{"compound": "α-cristobalite SiO2(101) with 4.9 single silanols per nm²", "system": "gain peak (mostly the symmetric C-H stretch of CH3 bonded to O) in the infrared difference spectrum (after less before, reacting groups only, field normal to the surface, 20 cm-1 line width) of the step O-H* + SiMe3(OMe) → O-SiMe2(OMe)* + CH4, 1.6 nm² cell", "method": "r2SCAN+rVV10", "remark": "such values missed their lab check in r2SCAN+rVV10; the product may have lower forms", "harmonic frequency [1/cm]": 3007}